Task: estimate the HSE12 result for Lu2C2N4O (#15) (biaxial ε_∥ = -0.5%, (001) plane).
Answer: theoretical band gap 5.3 eV

Task: estimate the LDA result for IrSeBr (Pmmn).
Answer: theoretical band gap 0.0 eV

Q: What does HSE06 give for Cd4SeSPo2 (#40)?
A: The theoretical band gap is 0.5 eV.

Q: What does PBE0 give for AuTlBr4 (gold thallium bromide) (#12)?
A: The theoretical band gap is 2.4 eV.